Relaxed structures from a DFT study of Ta on Ge's site in Ge4SeS3 (P-1)

They can include metastable forms and reference structures, such as a clean host or a free molecule. Learned potentials proposed many of the starting structures, and made any amorphous part.

A periodic cell (Ge31S24Se8Ta, charge +2, atomic moments summing to 0.7 μB), relaxed in r2SCAN+rVV10 with forces of up to 0.12 eV/Å left:
64
Lattice="2.3529 -11.3034 -0.0003 -11.5463 -0.0593 -0.0006 -3.515 2.8268 -10.6645" pbc="T T T"
Ge -5.881 1.053 -9.637
Ge -12.631 -7.36 -9.546
S -3.538 -7.751 -9.367
Ge -6.863 -7.239 -9.443
Ge -10.305 -4.578 -9.365
Ge -13.706 -1.876 -9.412
Ge -8.1 -1.758 -9.442
Ge -11.417 1.004 -9.388
Ge -4.702 -4.691 -9.344
S -9.17 -7.814 -9.176
S -4.591 -2.34 -9.186
S -12.699 -4.99 -9.072
S -10.459 -2.176 -9.065
S -13.819 0.576 -9.137
S -8.191 0.674 -9.111
S -7.031 -4.908 -8.958
S -5.193 0.657 -7.271
S -4.016 -5.045 -7.113
Se -6.378 -7.762 -7.035
Se -0.612 -7.803 -7.05
S -9.849 -5.001 -6.994
S -10.964 0.649 -7
Ge -3.88 -7.423 -6.887
Se -7.572 -2.065 -6.935
Se -1.783 -2.136 -6.888
Ge -9.645 -7.413 -6.775
Ge -5.064 -1.706 -6.794
Ge -2.839 0.979 -6.823
Ge -1.617 -4.658 -6.704
Ge -10.813 -1.755 -6.684
Ge -8.585 1.007 -6.722
Ge -7.506 -4.572 -6.54
Ge -4.013 -9.559 -3.95
Ge -11.117 -3.882 -3.97
Ge -8.901 -1.085 -3.966
Ge -9.944 -9.548 -3.872
Ge -1.792 -6.947 -3.901
Ge -7.634 -6.761 -3.917
Ge -5.201 -3.88 -3.899
Se -10.873 -6.414 -3.759
Ge -3.078 -1.15 -3.786
Se -6.374 -0.753 -3.759
Se -5.094 -6.407 -3.735
S -8.739 -3.489 -3.684
S -7.562 -9.164 -3.596
Se -12.15 -0.75 -3.625
S -1.649 -9.318 -3.362
S -2.856 -3.558 -3.438
S -4.592 -9.224 -1.601
S -8.02 -6.284 -1.57
S -5.806 -3.495 -1.578
S -9.238 -0.698 -1.567
S 1.062 -8.979 -1.462
S -2.121 -6.797 -1.469
S 0.06 -3.517 -1.542
S -3.597 -0.547 -1.407
Ge -4.584 -6.839 -1.26
Ge -8.175 -3.872 -1.319
Ge -6.987 -9.61 -1.243
Ge -10.386 -6.608 -1.243
Ge -5.962 -1.099 -1.245
Ge -2.22 -4.057 -1.079
Ge -11.573 -1.166 -1.143
Ta -1.214 -9.407 -0.874

A periodic cell (Ge31S24Se8Ta, charge +2, atomic moments summing to 0.7 μB), relaxed in r2SCAN+rVV10:
64
Lattice="2.3529 -11.3034 -0.0003 -11.5463 -0.0593 -0.0006 -3.515 2.8268 -10.6645" pbc="T T T"
Ge -12.649 -7.361 -9.571
Ge -5.861 1.038 -9.587
S -3.553 -7.757 -9.374
Ge -6.86 -7.243 -9.446
Ge -4.724 -4.695 -9.361
Ge -10.316 -4.593 -9.368
Ge -13.73 -1.88 -9.427
Ge -8.105 -1.779 -9.443
Ge -11.425 0.973 -9.384
S -9.152 -7.836 -9.192
S -4.612 -2.346 -9.19
S -12.709 -4.994 -9.078
S -10.463 -2.19 -9.065
S -13.83 0.566 -9.132
S -8.18 0.652 -9.108
S -7.045 -4.919 -8.968
S -5.197 0.633 -7.229
Se -6.363 -7.782 -7.053
Se -0.6 -7.807 -7.069
S -4.027 -5.063 -7.136
S -9.859 -5.019 -6.992
S -10.971 0.633 -6.995
Ge -3.869 -7.437 -6.893
Se -7.582 -2.09 -6.935
Se -1.796 -2.145 -6.902
Ge -9.637 -7.422 -6.777
Ge -5.069 -1.744 -6.783
Ge -2.836 0.976 -6.816
Ge -1.638 -4.666 -6.712
Ge -10.828 -1.772 -6.681
Ge -8.591 0.987 -6.721
Ge -7.517 -4.592 -6.544
Ge -11.122 -3.894 -3.97
Ge -8.899 -1.111 -3.967
Ge -4.009 -9.576 -3.95
Ge -1.809 -6.936 -3.898
Ge -7.64 -6.793 -3.921
Ge -5.225 -3.899 -3.917
Ge -9.949 -9.552 -3.849
Se -10.893 -6.421 -3.756
Ge -3.094 -1.14 -3.803
Se -6.376 -0.771 -3.752
Se -5.107 -6.425 -3.746
S -8.745 -3.512 -3.679
S -7.556 -9.19 -3.578
Se -12.157 -0.756 -3.64
S -2.87 -3.561 -3.485
S -1.653 -9.308 -3.353
S -4.536 -9.238 -1.585
S -8.033 -6.316 -1.572
S -5.805 -3.53 -1.585
S -9.246 -0.718 -1.568
S -2.149 -6.74 -1.476
S 0.032 -3.518 -1.549
S 1.019 -9.002 -1.446
S -3.611 -0.561 -1.421
Ge -4.592 -6.844 -1.266
Ge -8.176 -3.903 -1.318
Ge -6.953 -9.638 -1.232
Ge -10.404 -6.64 -1.242
Ge -11.587 -1.167 -1.162
Ge -5.958 -1.136 -1.244
Ge -2.259 -4.045 -1.134
Ta -1.267 -9.45 -0.887

A periodic cell (Ge31S24Se8Ta, charge +3), relaxed in HSE06 with forces of up to 0.11 eV/Å left:
64
Lattice="2.3529 -11.3034 -0.0003 -11.5463 -0.0593 -0.0006 -3.515 2.8268 -10.6645" pbc="T T T"
Ge -1.116 -7.306 -9.451
Ge -8.093 -1.78 -9.379
Ge -2.234 -1.813 -9.394
Ge -5.75 1.026 -9.394
Ge -6.811 -7.398 -9.331
Ge -4.589 -4.694 -9.314
Ge -10.315 -4.574 -9.315
Ge -11.409 1 -9.343
S -9.172 -7.853 -9.101
S -3.42 -7.872 -9.106
S -4.632 -2.279 -9.132
S -13.821 0.572 -9.147
S -8.102 0.658 -9.068
S -12.728 -5.008 -9.034
S -6.957 -4.997 -8.975
S -10.462 -2.174 -9.042
Se -0.538 -7.805 -7.056
S -5.131 0.591 -7.13
S -9.83 -5.003 -6.994
S -4.009 -5.048 -7.012
S -10.939 0.634 -6.974
Se -6.328 -7.815 -6.895
Se -7.572 -2.126 -6.913
Se -1.795 -2.116 -6.863
Ge -5.047 -1.797 -6.772
Ge -2.753 0.956 -6.839
Ge -9.605 -7.4 -6.743
Ge -3.817 -7.445 -6.741
Ge -1.668 -4.636 -6.69
Ge -10.81 -1.769 -6.678
Ge -8.567 0.969 -6.705
Ge -7.468 -4.642 -6.611
S -1.751 -9.141 -4.083
Ge -1.811 -6.578 -4.134
Ge -4.237 -9.601 -4.029
Ge -11.096 -3.785 -3.982
Ge -8.953 -1.114 -3.977
Ge -9.926 -9.524 -3.874
Ge -7.641 -6.842 -3.858
Ge -5.244 -3.899 -3.881
Ge -3.058 -1.15 -3.947
Se -10.893 -6.319 -3.839
Se -6.431 -0.777 -3.796
Se -5.099 -6.441 -3.635
S -8.742 -3.484 -3.644
Se -12.178 -0.715 -3.564
S -7.6 -9.214 -3.358
S -2.885 -3.503 -3.445
Ta -1.681 -9.19 -1.827
S -2.067 -6.683 -1.665
S -4.134 -9.298 -1.601
S 0.702 -8.935 -1.575
S -8.134 -6.302 -1.559
S -5.824 -3.477 -1.569
S -3.753 -0.232 -1.614
S 0.049 -3.51 -1.535
S -9.253 -0.738 -1.529
Ge -10.524 -6.568 -1.303
Ge -8.204 -3.886 -1.281
Ge -6.052 -1.077 -1.283
Ge -4.462 -6.87 -1.218
Ge -2.223 -3.929 -1.078
Ge -11.585 -1.184 -1.065
Ge -7.034 -9.761 -0.989

A periodic cell (Ge31S24Se8Ta, charge +2, net moment 1 μB), relaxed in HSE06:
64
Lattice="2.3529 -11.3034 -0.0003 -11.5463 -0.0593 -0.0006 -3.515 2.8268 -10.6645" pbc="T T T"
Ge -12.581 -7.399 -9.485
Ge -6.855 -7.245 -9.502
Ge -5.749 0.967 -9.477
Ge -4.719 -4.679 -9.434
Ge -10.313 -4.594 -9.378
Ge -13.736 -1.877 -9.436
Ge -8.078 -1.776 -9.448
Ge -11.412 0.98 -9.4
S -3.472 -7.839 -9.276
S -9.144 -7.845 -9.198
S -4.605 -2.325 -9.19
S -12.688 -5.017 -9.062
S -10.439 -2.192 -9.075
S -13.814 0.565 -9.147
S -8.12 0.637 -9.105
S -7.036 -4.92 -9.043
S -4.049 -5.031 -7.192
Se -6.371 -7.776 -7.101
S -5.151 0.614 -7.147
Se -0.568 -7.81 -7.021
S -9.822 -5.034 -7.029
Se -7.552 -2.104 -6.953
S -10.946 0.628 -7.028
Se -1.78 -2.131 -6.924
Ge -9.6 -7.43 -6.794
Ge -3.905 -7.377 -6.804
Ge -5.032 -1.782 -6.79
Ge -8.573 0.989 -6.753
Ge -2.782 0.966 -6.825
Ge -1.668 -4.657 -6.729
Ge -10.805 -1.776 -6.711
Ge -7.479 -4.616 -6.627
Ge -7.72 -6.752 -3.966
Ge -11.105 -3.892 -3.977
Ge -5.313 -3.831 -3.973
Ge -8.863 -1.096 -3.97
Ge -9.915 -9.577 -3.903
Ge -3.052 -1.104 -3.875
Ge -3.996 -9.518 -3.823
Ge -1.864 -6.897 -3.816
Se -5.198 -6.363 -3.806
S -7.567 -9.153 -3.652
Se -10.941 -6.441 -3.736
S -8.73 -3.503 -3.702
S -2.928 -3.508 -3.653
Se -12.107 -0.776 -3.687
Se -6.336 -0.72 -3.717
S -1.688 -9.237 -3.067
S -4.685 -9.125 -1.563
S -8.073 -6.293 -1.607
S -5.818 -3.519 -1.617
S 0.004 -3.528 -1.602
S -9.221 -0.696 -1.597
S 1.169 -9.042 -1.457
S -2.334 -6.299 -1.54
Ge -8.2 -3.882 -1.353
S -3.505 -0.723 -1.418
Ge -7.034 -9.58 -1.295
Ge -4.739 -6.692 -1.312
Ge -2.396 -3.891 -1.307
Ge -10.427 -6.63 -1.248
Ge -11.552 -1.19 -1.196
Ge -5.918 -1.138 -1.235
Ta -0.971 -9.724 -0.784

A periodic cell (Ge31S24Se8Ta, charge +1, net moment 2 μB), relaxed in HSE06:
64
Lattice="2.3529 -11.3034 -0.0003 -11.5463 -0.0593 -0.0006 -3.515 2.8268 -10.6645" pbc="T T T"
Ge -12.562 -7.434 -9.47
Ge -6.832 -7.253 -9.501
Ge -4.706 -4.688 -9.508
Ge -13.756 -1.867 -9.459
Ge -8.07 -1.781 -9.454
Ge -5.707 0.921 -9.476
Ge -10.3 -4.616 -9.376
Ge -11.416 0.989 -9.424
S -3.452 -7.893 -9.216
S -9.136 -7.849 -9.185
S -4.613 -2.31 -9.205
S -12.672 -5.039 -9.064
S -7.03 -4.923 -9.058
S -10.431 -2.206 -9.086
S -13.815 0.575 -9.147
S -8.097 0.629 -9.115
S -4.044 -5.039 -7.232
Se -6.363 -7.78 -7.093
S -10.934 0.622 -7.055
S -5.129 0.582 -7.135
Se -0.562 -7.815 -6.995
S -9.805 -5.045 -7.022
Se -7.548 -2.115 -6.962
Se -1.783 -2.129 -6.947
Ge -9.591 -7.442 -6.781
Ge -3.887 -7.373 -6.779
Ge -5.014 -1.819 -6.807
Ge -8.565 0.983 -6.766
Ge -2.762 0.952 -6.812
Ge -1.68 -4.659 -6.738
Ge -10.807 -1.78 -6.726
Ge -7.458 -4.627 -6.649
Ge -7.738 -6.744 -3.962
Ge -11.121 -3.905 -3.963
Ge -5.343 -3.821 -3.976
Ge -8.853 -1.088 -3.96
Ge -9.944 -9.561 -3.865
Ge -3.101 -1.044 -3.888
Ge -3.941 -9.493 -3.804
Ge -1.908 -6.902 -3.79
Se -5.219 -6.359 -3.815
S -7.583 -9.14 -3.654
Se -10.962 -6.441 -3.697
S -8.742 -3.499 -3.693
S -2.971 -3.457 -3.674
Se -12.119 -0.767 -3.716
Se -6.323 -0.717 -3.712
S -1.697 -9.179 -3.001
S -4.697 -9.115 -1.567
S -8.073 -6.293 -1.605
S -2.395 -6.23 -1.552
S -5.821 -3.525 -1.617
S -0.037 -3.502 -1.607
S -9.239 -0.685 -1.602
S -3.467 -0.737 -1.473
S 1.223 -9.082 -1.438
Ge -8.205 -3.885 -1.351
Ge -7.041 -9.566 -1.309
Ge -4.769 -6.675 -1.32
Ge -2.459 -3.831 -1.334
Ge -10.425 -6.717 -1.219
Ge -11.59 -1.161 -1.246
Ge -5.842 -1.128 -1.238
Ta -0.935 -9.725 -0.646

A periodic cell (Ge31S24Se8Ta, net moment 3 μB), relaxed in HSE06:
64
Lattice="2.3529 -11.3034 -0.0003 -11.5463 -0.0593 -0.0006 -3.515 2.8268 -10.6645" pbc="T T T"
Ge -12.515 -7.457 -9.508
Ge -6.774 -7.221 -9.541
Ge -4.703 -4.71 -9.493
Ge -13.753 -1.876 -9.465
Ge -5.679 0.924 -9.465
Ge -10.279 -4.626 -9.372
Ge -8.047 -1.78 -9.45
Ge -11.395 0.997 -9.431
S -9.082 -7.852 -9.189
S -3.377 -7.891 -9.231
S -4.601 -2.315 -9.19
S -12.65 -5.055 -9.08
S -10.412 -2.21 -9.085
S -13.798 0.567 -9.144
S -8.074 0.629 -9.109
S -7.036 -4.906 -9.033
S -4.014 -5.066 -7.226
Se -6.308 -7.776 -7.122
S -10.915 0.625 -7.067
S -5.107 0.581 -7.121
Se -0.516 -7.83 -7.011
S -9.8 -5.05 -7.016
Se -7.535 -2.109 -6.954
Se -1.763 -2.147 -6.956
Ge -9.553 -7.459 -6.791
Ge -3.829 -7.418 -6.821
Ge -1.654 -4.68 -6.755
Ge -4.997 -1.82 -6.798
Ge -2.731 0.943 -6.805
Ge -8.545 0.998 -6.767
Ge -10.792 -1.777 -6.73
Ge -7.456 -4.624 -6.638
Ge -7.759 -6.731 -3.957
Ge -11.139 -3.903 -3.952
Ge -5.357 -3.817 -3.972
Ge -8.864 -1.073 -3.949
Ge -3.133 -1.03 -3.861
Ge -10.027 -9.502 -3.847
Ge -3.951 -9.465 -3.813
Ge -1.921 -6.924 -3.788
Se -5.236 -6.349 -3.814
S -7.642 -9.12 -3.666
Se -10.974 -6.437 -3.691
S -8.762 -3.489 -3.679
S -2.989 -3.448 -3.67
Se -12.157 -0.735 -3.731
Se -6.341 -0.701 -3.696
S -1.727 -9.175 -2.981
S -4.754 -9.095 -1.595
S -8.084 -6.302 -1.6
S -2.413 -6.227 -1.557
S -5.837 -3.532 -1.615
S -0.061 -3.481 -1.609
S -9.279 -0.658 -1.607
S -3.468 -0.771 -1.455
S 1.222 -9.128 -1.447
Ge -7.098 -9.53 -1.326
Ge -4.791 -6.668 -1.33
Ge -8.217 -3.898 -1.342
Ge -2.479 -3.83 -1.331
Ge -11.634 -1.131 -1.275
Ge -10.446 -6.801 -1.217
Ge -5.827 -1.119 -1.229
Ta -1.03 -9.744 -0.571

A periodic cell (Ge31S24Se8Ta, charge -1, net moment 2 μB), relaxed in HSE06:
64
Lattice="2.3529 -11.3034 -0.0003 -11.5463 -0.0593 -0.0006 -3.515 2.8268 -10.6645" pbc="T T T"
Ge -6.533 -7.136 -9.65
Ge -4.705 -4.923 -9.602
Ge -12.412 -7.529 -9.412
Ge -10.248 -4.652 -9.358
Ge -8.034 -1.793 -9.434
Ge -2.337 -1.744 -9.444
Ge -5.619 0.852 -9.4
Ge -11.514 1.12 -9.417
S -3.302 -7.959 -9.24
S -4.662 -2.152 -9.157
S -9.292 -7.833 -9.122
S -12.613 -5.097 -9.089
S -7.037 -4.891 -9.129
S -10.403 -2.226 -9.095
S -13.895 0.625 -9.089
S -8.054 0.614 -9.125
S -4.029 -5.116 -7.311
Se -6.31 -7.757 -7.209
S -10.942 0.633 -7.081
S -9.777 -5.055 -7.009
Se -1.785 -2.148 -6.96
S -5.175 0.629 -7.03
Se -0.598 -7.803 -6.894
Ge -3.822 -7.459 -6.857
Se -7.547 -2.126 -6.946
Ge -9.598 -7.489 -6.794
Ge -1.689 -4.689 -6.8
Ge -10.81 -1.769 -6.762
Ge -5.003 -1.796 -6.827
Ge -8.576 1.024 -6.812
Ge -7.419 -4.654 -6.716
Ge -2.801 0.968 -6.743
Ge -7.747 -6.715 -3.959
Ge -11.13 -3.896 -3.955
Ge -5.363 -3.816 -3.97
Ge -8.857 -1.073 -3.954
Ge -10.007 -9.479 -3.853
Ge -3.142 -1.044 -3.87
Ge -3.927 -9.474 -3.808
Ge -1.9 -6.931 -3.782
Se -5.224 -6.347 -3.826
S -7.622 -9.107 -3.667
Se -10.964 -6.422 -3.667
S -8.758 -3.484 -3.673
S -2.992 -3.456 -3.667
Se -12.166 -0.718 -3.724
Se -6.341 -0.704 -3.675
S -1.683 -9.195 -2.98
S -4.733 -9.09 -1.599
S -8.056 -6.294 -1.6
S -2.407 -6.228 -1.558
S -5.837 -3.544 -1.615
S -0.064 -3.467 -1.609
S -9.285 -0.653 -1.608
S -3.471 -0.811 -1.452
S 1.282 -9.106 -1.446
Ge -7.079 -9.523 -1.312
Ge -4.786 -6.664 -1.329
Ge -8.211 -3.897 -1.322
Ge -2.478 -3.833 -1.312
Ge -11.642 -1.116 -1.267
Ge -10.421 -6.784 -1.169
Ge -5.838 -1.129 -1.178
Ta -0.931 -9.809 -0.613

A periodic cell (Ge31S24Se8Ta, charge -2, net moment 1 μB), relaxed in HSE06:
64
Lattice="2.3529 -11.3034 -0.0003 -11.5463 -0.0593 -0.0006 -3.515 2.8268 -10.6645" pbc="T T T"
Ge -6.477 -7.079 -9.745
Ge -4.707 -5.045 -9.685
Ge -12.408 -7.56 -9.384
Ge -8.007 -1.797 -9.403
Ge -2.321 -1.763 -9.397
Ge -5.592 0.829 -9.373
Ge -11.514 1.128 -9.379
S -3.278 -8.011 -9.253
Ge -10.235 -4.673 -9.311
S -9.323 -7.842 -9.086
S -7.006 -4.892 -9.103
S -10.379 -2.239 -9.064
S -4.621 -2.143 -9.126
S -13.885 0.615 -9.057
S -8.034 0.596 -9.086
S -12.593 -5.111 -9.047
S -4.014 -5.15 -7.302
Se -6.299 -7.766 -7.206
S -10.927 0.625 -7.052
S -9.749 -5.072 -6.967
S -5.153 0.607 -7.001
Se -0.606 -7.812 -6.862
Se -7.503 -2.157 -6.928
Se -1.757 -2.162 -6.92
Ge -9.601 -7.507 -6.769
Ge -3.833 -7.472 -6.837
Ge -1.704 -4.723 -6.758
Ge -4.954 -1.823 -6.815
Ge -8.561 1.05 -6.773
Ge -7.375 -4.693 -6.695
Ge -10.782 -1.775 -6.737
Ge -2.79 0.958 -6.712
Ge -5.372 -3.823 -3.967
Ge -7.743 -6.712 -3.939
Ge -11.151 -3.885 -3.936
Ge -8.857 -1.07 -3.946
Ge -3.165 -1.037 -3.89
Ge -10.023 -9.456 -3.82
Ge -3.892 -9.471 -3.794
Ge -1.915 -6.943 -3.752
Se -5.225 -6.351 -3.783
S -7.626 -9.106 -3.656
S -8.774 -3.481 -3.654
S -3.002 -3.445 -3.67
Se -12.186 -0.697 -3.706
Se -6.342 -0.709 -3.663
Se -10.98 -6.409 -3.637
S -1.644 -9.221 -2.953
S -4.728 -9.093 -1.595
S -8.066 -6.282 -1.576
S -5.841 -3.545 -1.609
S -0.078 -3.45 -1.595
S -9.29 -0.641 -1.602
S -2.421 -6.206 -1.544
S -3.473 -0.848 -1.461
S 1.313 -9.08 -1.41
Ge -7.069 -9.51 -1.306
Ge -4.78 -6.66 -1.286
Ge -8.212 -3.891 -1.303
Ge -2.501 -3.807 -1.305
Ge -11.653 -1.096 -1.251
Ge -5.84 -1.121 -1.168
Ge -10.438 -6.765 -1.138
Ta -0.871 -9.859 -0.592

A periodic cell (Ge31S24Se8Ta, charge -3), relaxed in HSE06:
64
Lattice="2.3529 -11.3034 -0.0003 -11.5463 -0.0593 -0.0006 -3.515 2.8268 -10.6645" pbc="T T T"
Ge -6.447 -7.101 -9.817
Ge -4.704 -5.054 -9.726
Ge -12.424 -7.547 -9.439
Ge -7.973 -1.799 -9.416
Ge -2.31 -1.772 -9.413
Ge -5.58 0.835 -9.395
Ge -11.477 1.11 -9.394
S -3.262 -7.96 -9.343
Ge -10.223 -4.682 -9.338
S -9.234 -7.873 -9.108
S -12.594 -5.106 -9.082
S -7.024 -4.895 -9.119
S -10.362 -2.244 -9.089
S -4.61 -2.112 -9.138
S -13.858 0.61 -9.08
S -8.014 0.597 -9.108
S -4.024 -5.14 -7.35
Se -6.27 -7.771 -7.246
S -10.895 0.607 -7.07
S -9.75 -5.084 -6.994
S -5.151 0.625 -7.024
Se -0.577 -7.815 -6.918
Ge -3.811 -7.474 -6.921
Se -1.745 -2.162 -6.937
Se -7.503 -2.144 -6.937
Ge -9.579 -7.526 -6.805
Ge -1.716 -4.721 -6.797
Ge -10.755 -1.796 -6.76
Ge -4.941 -1.815 -6.83
Ge -8.528 1.047 -6.794
Ge -7.363 -4.695 -6.741
Ge -2.784 0.959 -6.739
Ge -7.785 -6.691 -3.966
Ge -11.175 -3.886 -3.955
Ge -5.408 -3.796 -3.984
Ge -8.878 -1.05 -3.963
Ge -10.057 -9.435 -3.89
Ge -3.198 -1.025 -3.921
Ge -3.942 -9.436 -3.818
Ge -1.955 -6.934 -3.769
Se -5.259 -6.323 -3.824
Se -12.214 -0.684 -3.751
S -7.676 -9.085 -3.708
S -8.798 -3.465 -3.669
S -3.035 -3.424 -3.695
Se -6.371 -0.676 -3.659
Se -11.014 -6.409 -3.647
S -1.692 -9.198 -2.957
S -4.814 -9.04 -1.646
S -8.092 -6.282 -1.598
S -2.468 -6.181 -1.567
S -5.862 -3.533 -1.628
S -0.112 -3.432 -1.621
S -9.323 -0.616 -1.626
S 1.293 -9.11 -1.471
S -3.478 -0.849 -1.478
Ge -7.151 -9.482 -1.332
Ge -4.842 -6.622 -1.328
Ge -8.228 -3.889 -1.318
Ge -2.534 -3.777 -1.312
Ge -11.685 -1.071 -1.294
Ge -5.829 -1.073 -1.154
Ge 1.069 -6.75 -1.14
Ta -0.918 -9.853 -0.651

A periodic cell (Ge31S24Se8Ta, charge -1), relaxed in HSE06:
64
Lattice="2.3529 -11.3034 -0.0003 -11.5463 -0.0593 -0.0006 -3.515 2.8268 -10.6645" pbc="T T T"
Ge -6.537 -7.104 -9.732
Ge -4.703 -5.037 -9.693
Ge -8.033 -1.792 -9.411
Ge -2.322 -1.767 -9.4
Ge -5.613 0.807 -9.383
Ge -11.563 1.151 -9.395
Ge -12.344 -7.549 -9.344
Ge -10.237 -4.643 -9.316
S -3.355 -8.051 -9.236
S -9.473 -7.797 -9.101
S -6.99 -4.894 -9.136
S -10.401 -2.218 -9.068
S -4.622 -2.179 -9.149
S -13.91 0.609 -9.063
S -8.056 0.594 -9.097
S -12.577 -5.112 -9.034
S -4.018 -5.149 -7.313
Se -6.362 -7.756 -7.221
S -10.963 0.65 -7.065
S -9.75 -5.048 -6.97
S -5.165 0.582 -7.016
Se -7.51 -2.162 -6.941
Se -1.775 -2.162 -6.92
Se -0.661 -7.811 -6.826
Ge -9.649 -7.473 -6.756
Ge -3.88 -7.461 -6.825
Ge -4.963 -1.844 -6.831
Ge -8.597 1.054 -6.791
Ge -7.374 -4.689 -6.702
Ge -1.706 -4.721 -6.745
Ge -10.806 -1.751 -6.742
Ge -2.811 0.951 -6.713
Ge -5.36 -3.827 -3.972
Ge -8.849 -1.071 -3.965
Ge -7.731 -6.708 -3.943
Ge -11.148 -3.877 -3.944
Ge -3.147 -1.043 -3.914
Ge -9.976 -9.487 -3.825
Ge -3.869 -9.493 -3.787
Se -5.218 -6.359 -3.781
Ge -1.909 -6.949 -3.747
S -8.768 -3.477 -3.668
S -2.991 -3.448 -3.675
Se -12.165 -0.707 -3.702
Se -6.33 -0.722 -3.683
S -7.593 -9.106 -3.645
Se -10.978 -6.403 -3.643
S -1.619 -9.242 -2.959
S -4.678 -9.118 -1.568
S -8.071 -6.254 -1.583
S -5.832 -3.533 -1.611
S -0.067 -3.457 -1.595
S -9.268 -0.65 -1.606
S -2.407 -6.208 -1.541
S -3.469 -0.815 -1.47
S 1.3 -9.018 -1.397
Ge -7.021 -9.53 -1.304
Ge -4.758 -6.667 -1.28
Ge -8.21 -3.861 -1.315
Ge -2.492 -3.805 -1.31
Ge -11.633 -1.108 -1.238
Ge -5.848 -1.129 -1.191
Ge -10.428 -6.682 -1.146
Ta -0.787 -9.848 -0.594

A periodic cell (Ge31S24Se8Ta, net moment 1 μB), relaxed in HSE06:
64
Lattice="2.3529 -11.3034 -0.0003 -11.5463 -0.0593 -0.0006 -3.515 2.8268 -10.6645" pbc="T T T"
Ge -6.587 -7.141 -9.68
Ge -4.69 -4.876 -9.602
Ge -8.056 -1.79 -9.421
Ge -2.314 -1.76 -9.42
Ge -5.654 0.845 -9.398
Ge -11.562 1.142 -9.398
Ge -12.322 -7.536 -9.346
Ge -10.242 -4.627 -9.334
S -3.372 -7.992 -9.22
S -4.646 -2.205 -9.165
S -9.461 -7.792 -9.11
S -12.584 -5.112 -9.054
S -7.004 -4.896 -9.137
S -10.418 -2.21 -9.075
S -13.916 0.602 -9.072
S -8.08 0.607 -9.111
S -4.028 -5.106 -7.3
Se -6.385 -7.752 -7.214
S -10.976 0.652 -7.063
S -9.77 -5.04 -6.984
S -5.188 0.597 -7.036
Se -1.785 -2.16 -6.937
Se -7.539 -2.141 -6.942
Se -0.657 -7.812 -6.831
Ge -9.649 -7.465 -6.753
Ge -3.898 -7.438 -6.824
Ge -1.681 -4.703 -6.764
Ge -5.004 -1.823 -6.82
Ge -8.611 1.038 -6.797
Ge -7.409 -4.664 -6.696
Ge -10.817 -1.752 -6.741
Ge -2.825 0.952 -6.724
Ge -5.339 -3.829 -3.961
Ge -8.844 -1.081 -3.96
Ge -7.718 -6.72 -3.948
Ge -11.119 -3.892 -3.948
Ge -3.11 -1.066 -3.885
Ge -9.952 -9.518 -3.85
Ge -3.9 -9.505 -3.782
Ge -1.878 -6.947 -3.757
Se -5.199 -6.363 -3.801
Se -10.948 -6.423 -3.654
S -8.744 -3.486 -3.673
S -2.966 -3.475 -3.653
Se -12.138 -0.736 -3.697
Se -6.322 -0.726 -3.676
S -7.582 -9.119 -3.64
S -1.644 -9.233 -2.967
S -4.68 -9.119 -1.554
S -8.049 -6.267 -1.587
S -5.82 -3.536 -1.604
S -0.037 -3.482 -1.592
S -9.252 -0.668 -1.595
S -2.376 -6.253 -1.53
S 1.278 -9.034 -1.419
S -3.469 -0.789 -1.447
Ge -7.027 -9.548 -1.294
Ge -4.752 -6.679 -1.293
Ge -8.201 -3.869 -1.318
Ge -2.451 -3.852 -1.298
Ge -10.395 -6.697 -1.159
Ge -11.607 -1.138 -1.227
Ge -5.856 -1.143 -1.177
Ta -0.818 -9.827 -0.622

A periodic cell (Ge31S24Se8Ta, charge +3), relaxed in DD-RSH-CAM with forces of up to 0.13 eV/Å left:
64
Lattice="2.3529 -11.3034 -0.0003 -11.5463 -0.0593 -0.0006 -3.515 2.8268 -10.6645" pbc="T T T"
Ge -1.122 -7.306 -9.458
Ge -8.096 -1.782 -9.388
Ge -2.234 -1.814 -9.404
Ge -5.747 1.027 -9.399
Ge -6.814 -7.399 -9.338
Ge -4.589 -4.696 -9.32
Ge -10.311 -4.573 -9.32
Ge -11.406 0.999 -9.349
S -9.178 -7.852 -9.104
S -3.427 -7.87 -9.111
S -4.635 -2.279 -9.135
S -13.821 0.574 -9.15
S -8.102 0.658 -9.074
S -12.727 -5.007 -9.039
S -6.959 -4.995 -8.976
S -10.467 -2.172 -9.045
Se -0.538 -7.805 -7.057
S -5.129 0.588 -7.131
S -9.831 -5.004 -6.993
S -4.009 -5.048 -7.013
S -10.937 0.633 -6.972
Se -6.33 -7.813 -6.894
Se -7.573 -2.123 -6.914
Se -1.797 -2.113 -6.862
Ge -5.043 -1.8 -6.766
Ge -2.751 0.953 -6.834
Ge -9.601 -7.402 -6.737
Ge -3.815 -7.447 -6.738
Ge -1.666 -4.637 -6.688
Ge -10.807 -1.771 -6.673
Ge -8.564 0.968 -6.703
Ge -7.468 -4.643 -6.605
S -1.75 -9.137 -4.073
Ge -1.815 -6.577 -4.142
Ge -4.235 -9.597 -4.034
Ge -11.099 -3.785 -3.985
Ge -8.955 -1.111 -3.982
Ge -9.928 -9.521 -3.875
Ge -7.643 -6.841 -3.863
Ge -5.245 -3.898 -3.881
Ge -3.063 -1.148 -3.95
Se -10.892 -6.322 -3.841
Se -6.43 -0.778 -3.797
Se -5.099 -6.442 -3.635
S -8.743 -3.483 -3.645
Se -12.178 -0.716 -3.56
S -7.599 -9.213 -3.359
S -2.885 -3.502 -3.447
Ta -1.682 -9.19 -1.813
S -2.064 -6.681 -1.667
S -4.137 -9.3 -1.601
S 0.709 -8.939 -1.571
S -8.132 -6.303 -1.557
S -5.822 -3.478 -1.563
S -3.748 -0.236 -1.612
S 0.048 -3.514 -1.53
S -9.248 -0.735 -1.527
Ge -10.522 -6.572 -1.299
Ge -8.203 -3.886 -1.278
Ge -6.046 -1.076 -1.278
Ge -4.458 -6.872 -1.211
Ge -2.229 -3.925 -1.071
Ge -11.58 -1.187 -1.058
Ge -7.038 -9.756 -0.981
